| Formula | System | Method | Remark | Vertical ionisation energy (VIE) [eV] | AIE [eV] | Vertical electron affinity [eV] | Electron affinity (adiabatic) [eV] |
|---|---|---|---|---|---|---|---|
| gaseous HfCpBr | name: bromo(cyclopentadienyl)hafnium | B2GP-PLYP-D3(BJ)//ωB97X-D3(BJ) | not checked against measurements; a ground state's spin is unsure | 6.59 | 6.41 | 0.72 | 0.76 |